compound; space group; theory; result
tetragonal NbRhNiO₆; P4₂nm; r2SCAN+U; "basal-plane hole effective mass 6.7 m₀; hole effective mass along [001] 2.0 m₀"
Ca2Pd2Ge3; Cmcm; DFT-r2SCAN; "number of 4d electrons per palladium atom in filled states 9.4; occupied Pd 4d band centre relative to EF -3.24 eV; number of 4s electrons per germanium atom in filled states 1.5; occupied Ge 4s band centre relative to EF -8.70 eV; number of 4p electrons per germanium atom in filled states 3.2; occupied Ge 4p band centre relative to EF -2.86 eV"
rhombohedral HfSc₃Li₃S₈; R3̄m; DFT-r2SCAN; "basal-plane hole effective mass 0.63 m₀; hole effective mass along [001] 1.3 m₀"
CaYBiSe4; P2/m; r2SCAN+rVV10; effective mass of electrons 0.47 m₀
triclinic LiNiS₂O₈; P1; r2SCAN+U; "average Bader charge of Li 0.92 e; average Bader charge of Ni 1.54 e; average Bader charge of S 4.10 e; average Bader charge of O -1.33 e"
Sr3Ca5Mn5Ti3O24; P1; r2SCAN+U; "stiffness coefficient c45 -1.9 GPa; stiffness coefficient c46 -1.7 GPa; stiffness coefficient c56 1.3 GPa"
tetragonal ScPSe; P4/nmm; DFT-r2SCAN; "reflectivity (450 nm) 45 %; reflectivity (550 nm) 39 %; reflectivity (633 nm) 45 %; reflectivity (650 nm) 47 %"
monoclinic PdAsO₄; C2/c; DFT-r2SCAN; average palladium spin moment with its induced spin polarisation included 1 Bohr magnetons
rhombohedral YLaAs₂; R3̄m; r2SCAN+rVV10; "real part of the relative permittivity at 633 nm 8.1; imaginary part of the dielectric function at 633 nm 9.4"
monoclinic Ga₂InSr₈; C2/m; DFT-r2SCAN; "d ln μ/d ln V of the magnetic moment μ 2.36; bulk modulus (K) 18.9 GPa"
Li2PtH6; Fm-3m; DFT-r2SCAN; "electron effective mass mn* (density of states) 0.85 m₀; Nc at room temperature 2e+19 cm^-3; CB1–CB2 separation 4.78 eV; hole effective mass 0.69 m₀; density-of-states mass md* for holes 4.7 m₀; hole effective density of states (Nv) at room temperature 2.5e+20 cm^-3"
rhombohedral LuB₆O₁₂H₃; R3c; DFT-r2SCAN; E_form -2.47 eV per atom
tetragonal Au₃CoSc₄; P4/mmm; DFT-r2SCAN; "magnitude of the Co spin magnetic moment with spin-orbit coupling 1.53 Bohr magnetons; net spin magnetisation including spin-orbit coupling 0.75 μB per formula unit"
monoclinic RhZrP; P2₁/m; DFT-r2SCAN; N(EF) 0.28 per eV per atom
triclinic CrPO₄F; P1̄; r2SCAN+U; magnetization M 0.29 μ_B/atom
orthorhombic Al₄IrRhSr₂; Amm2; DFT-r2SCAN; "number of 4d electrons per rhodium atom in filled states 8.7; occupied Rh 4d band centre relative to EF -2.61 eV; number of 5d electrons per iridium atom in filled states 8.4; occupied Ir 5d band centre relative to EF -2.80 eV; number of 3p electrons per aluminum atom in filled states 2.3; occupied Al 3p band centre relative to EF -2.78 eV"